{"compound": "tetragonal lithium aluminum oxide", "space_group": "I-42d, no. 122", "method": "AFQMC on cohesion (against r²SCAN)", "AFQMC correction to the cohesive energy [eV atom⁻¹]": 0.03}
{"compound": "cubic cesium hexachlorogermanate", "space_group": "Fm-3m, no. 225", "method": "AFQMC on cohesion (against r²SCAN+rVV10)", "AFQMC correction to the cohesive energy [eV atom⁻¹]": -0.02}
{"compound": "tetragonal Fe3Co4Ge", "space_group": "P4/mmm, no. 123", "system": "double counting: fixed, bands: r2scan, kelvin: 600", "method": "r²SCAN+DMFT at 600 K with a fixed double counting, paramagnetic", "band gap of the paramagnetic state from DMFT [eV]": 0.0, "maximum persistent local magnetic moment along one axis in the paramagnetic state (DMFT) [Bohr magnetons]": 2.50, "maximum instantaneous local moment along a single axis (DMFT) [Bohr magnetons]": 2.74}
{"compound": "orthorhombic CdZnMnTe3", "space_group": "Imm2, no. 44", "method": "r²SCAN", "theoretical band gap [eV]": 1.79}
{"compound": "minyulite (KAl2(PO4)2F·4H2O)", "method": "GW (G0W0 from r²SCAN)", "theoretical band gap [eV]": 8.90}
{"compound": "monoclinic Ag2Al2SeS3", "space_group": "C2, no. 5", "method": "G0W0 from r²SCAN (with r²SCAN's spin-orbit coupling added)", "theoretical offset of the smallest direct gap above the band gap in G0W0 with SOC [eV]": 0.00}
{"compound": "monoclinic CuMnTeO6", "space_group": "Pc, no. 7", "method": "HSE", "theoretical minimum direct energy gap [eV]": 1.53}
{"compound": "marcasite ruthenium diphosphide", "method": "HSEsol", "theoretical band gap [eV]": 1.03, "experimental value": "optical gap 1.0 eV (ceramic, 298 K, approximate, sintered, diffuse reflectance)"}
{"compound": "Rb2SbF5", "space_group": "Cmcm", "method": "r²SCAN", "K0 [GPa]": 24}
{"compound": "cubic CaPtGe", "space_group": "P2_13, no. 198", "method": "r²SCAN", "mass per unit volume [g/cm^3]": 7.60, "energy above the lowest-energy combination of other phases [meV atom⁻¹]": 41, "cohesive energy Ec [eV atom⁻¹]": 4.82, "electronic density of states at the Fermi level N(EF) [per eV per atom]": 0.19}
{"compound": "orthorhombic MgV2O5", "space_group": "Pmmn, no. 59", "method": "r²SCAN+U", "formation energy per atom [eV atom⁻¹]": -2.57}
{"compound": "trigonal SrZn2As2", "space_group": "P-3m1, no. 164", "system": "(10-11) face", "method": "r²SCAN", "ionization energy [eV]": 3.78}
{"compound": "cubic InGa7As8", "space_group": "F-43m, no. 216", "method": "r²SCAN", "shear modulus of elasticity [GPa]": 44, "elastic modulus (E) [GPa]": 109}
{"compound": "monoclinic CaLu2Te4", "space_group": "P2/m, no. 10", "method": "G0W0 with spin-orbit coupling", "theoretical band gap [eV]": 1.47}
{"compound": "cubic Ti3Tc2Al", "space_group": "Fd-3m, no. 227", "method": "r²SCAN", "shear modulus of elasticity [GPa]": 17, "elastic modulus (E) [GPa]": 50}
{"compound": "rhombohedral potassium hexafluoroiridate(V)", "space_group": "R-3, no. 148", "method": "r²SCAN", "maximum magnetic moment on an individual atom [Bohr magnetons]": 0.90, "saturation magnetization [T]": 0.00, "energy change from FM to the most stable non-FM ordering [meV per magnetic atom]": -2}
{"compound": "AgCd2AlTe4", "space_group": "I-42m", "method": "HSE", "theoretical minimum direct energy gap [eV]": 1.77}
{"compound": "LiSi2O4(OH)", "space_group": "C2/m", "method": "HSE", "theoretical band gap [eV]": 6.32}
{"compound": "CrB-type tantalum monoboride", "method": "r²SCAN", "magnetic moment [μB per atom]": 0.00}
{"compound": "CsLiZnO2", "space_group": "I-4m2", "method": "r²SCAN", "K0 [GPa]": 57}
{"compound": "cubic magnesium peroxide", "space_group": "Pa-3, no. 205", "method": "r²SCAN", "volume [Å³ per atom]": 9.4}
{"compound": "monoclinic BeSiAsP", "space_group": "Cc, no. 9", "method": "r²SCAN", "shear modulus of elasticity [GPa]": 70, "elastic modulus (E) [GPa]": 167}
{"compound": "orthorhombic La3SnSi", "space_group": "Cmmm, no. 65", "system": "(010) face", "method": "r²SCAN", "surface energy [J/m^2]": 0.95}
{"compound": "trigonal SrCd2P2", "space_group": "P-3m1, no. 164", "method": "r²SCAN", "magnetic moment [μB per atom]": 0.00}